According to r2SCAN+rVV10//rev-vdW-DF2, the reaction W(C6H6)2(g) + 12 N2O(g) → W(s) + C6H6(g) + 6 CO2(g) + 3 H2(g) + 12 N2(g) (remark: this method missed its lab check, putting depositions too far uphill) has a reaction energy (electronic) of -30.67 eV, a thermodynamic driving force as ΔG of reaction at 200 °C, each gas at 1 bar of -37.85 eV, a thermodynamic driving force as ΔG of reaction at 300 °C, each gas at 1 bar of -39.14 eV and a thermodynamic driving force as ΔG of reaction at 400 °C, each gas at 1 bar of -40.45 eV.

At the r2SCAN+rVV10//rev-vdW-DF2 level, the reaction Ru(dmpd)2(g) + 7/6 O2(g) → Ru(s) + 11/6 Hdmpd(g) + 7/6 CO2(g) (Hdmpd: 2,4-dimethyl-1,3-pentadiene, dmpd: 2,4-dimethylpentadienyl) (remark: this method missed its lab check, putting depositions too far uphill) shows a reaction energy (electronic) of -5.49 eV, a thermodynamic driving force as ΔG of reaction at 200 °C, each gas at 1 bar of -6.46 eV, a thermodynamic driving force as ΔG of reaction at 300 °C, each gas at 1 bar of -6.67 eV and a thermodynamic driving force as ΔG of reaction at 400 °C, each gas at 1 bar of -6.87 eV.